Calculated properties

crystal; case; method; remark; result
oxygen vacancy in amorphous In–Zn–O (In:Zn = 2:1); 168-atom cell, configuration 4; HSE06 (relaxed in HSE06); "a learned potential made the glass; not checked against measurements"; macroscopic migration barrier, highest saddle on the easiest long-range path minus deepest-site energy, q = +2 1.23 eV
O interstitial in amorphous Ga-Zn-O (Ga:Zn = 2:1); at a site where it rests at charge 0 as a peroxide ion, with O bonded to Ga at 1.89 Å, Zn at 2.10 Å, and O bonded to Ga at 1.95 Å, Zn at 2.16 Å, Zn at 2.22 Å; r2SCAN meta-GGA; "a learned potential made the glass; not checked against measurements, and a related check on crystals missed; one site in one model; includes a lasting rearrangement of the glass"; trap level Et − Ev (0/2-) 0.57 eV
the gas-phase abstraction CoCl2 + H → CoCl + HCl; -; CCSD(T)//ωB97X-D3(BJ); "the same calculation in ωB97M-V missed its lab check on activation energies; the saddle lies below the separated products; its basis overbinds saddles with such heavy atoms, so the barrier is probably too low"; activation enthalpy ΔH‡ at 298 K for the triplet pathway from isolated reactants -119.3 kJ mol⁻¹
Ta(CH3O)2(NH)(ads) → Ta(CH3O)2(ads) + NH(ads) on ε-TaN(10-11) (N termination); -; r²SCAN+rVV10//rev-vdW-DF2; the same calculation in rev-vdW-DF2 missed its lab check; ETS − EIS, with the adsorbed reactant as initial state 1.08 eV